DFT results

With r2SCAN, we obtain for InGaAsP (I212121) (remark: doubtful: it includes the strain energy of another functional's geometry) an energy of mixing ΔE<sub>mix</sub> (reference states: InGaAs<sub>2</sub> and InGaP<sub>2</sub>, both in space group P-4m2) of 3.014 meV/atom.